DFT results

TiNbW2S4Se4 (space group P-6m2) was studied in PBE, where its calculated band-gap energy equals 0.0 eV.
Within r2SCAN+D3(BJ), EuGeZn (space group #71) is found to have a calculated band-gap energy of 0.0 eV.
Within rev-vdW-DF2, AsNbPTa (space group #44) (+4.5% shear strain between [001] and [010]) is found to have a calculated band-gap energy of 0.0 eV.
AuO2Sb (space group #99) was studied in r2SCAN, where its calculated band-gap energy equals 0.2 eV.